Computed values

We ran harmonic transition-state theory on optB88-vdW//rev-vdW-DF2 on the reaction SiH3Cl* → SiH2Cl* + H* on Si-terminated MnP-type RhSi(011) (axes b < a < c) precovered with 4.4 CH2CHCH2 per nm² (slab cell with a surface area of 1.58 nm²) (remark: the same calculation in rev-vdW-DF2 missed its lab check on clean surfaces' barriers; an adsorbed state may be short-lived; the layer rearranges into a higher form than its reference, and a lower one may exist; DFT didn't follow the whole path) and found that its log10(k_1/s⁻¹), forward step, T = 200 °C is 2.5, its log10(k_1/s⁻¹), forward step, T = 300 °C is 4.0 and its log10(k_1/s⁻¹), forward step, T = 400 °C is 5.1.